According to PBEsol on HSE06 bands + spin-orbit coupling, rhombohedral AuGeAs (R3m, rhombohedral) has an electron mobility at 300 K (mean over directions) of 1280 cm²/(V s), an electron mobility at 300 K (in the basal plane) of 1037 cm²/(V s), an electron mobility at 300 K (along c) of 1764 cm²/(V s), a hole mobility at 300 K (mean over directions) of 1070 cm²/(V s), a hole mobility at 300 K (in the basal plane) of 1342 cm²/(V s) and a hole mobility at 300 K (along c) of 525.8 cm²/(V s).
According to r2SCAN meta-GGA, cubic GaTlMg₆N (F4̄3m, cubic) has a computed band gap of 0.00 eV.
According to r2SCAN meta-GGA, tetragonal Ba₄GeP (P4/mmm, tetragonal) has a density of states within about 0.4 eV of the Fermi level of 0.523 states/eV per atom.
According to r²SCAN+D3(BJ)-ATM, Rb3Sc2AlSb3H3 (R3) (remark: doubtful) has a hole mass (harmonic mean over directions) of 3.256 m_e.
At the GGA-PBEsol level, Al5P2As2Bi (R3m) (-1.5% biaxial strain in the (0001) plane, other dimensions held) shows a computed band gap of 0.00 eV.
At the r2SCAN meta-GGA level, SrCa3O4 (P-43m) (remark: doubtful) shows a hole mass (harmonic mean over directions) of 3.298 m_e.
According to GGA-PBEsol, monoclinic Li₅AlO₄ (pentalithium aluminate) (P2/m, monoclinic) has a bulk modulus of 112 GPa.
At the PET-MAD-S 1.6 (machine-learned potential) level, Ge2BiSbTe5 (Cm) shows a volume of 32.7 Å³ per atom.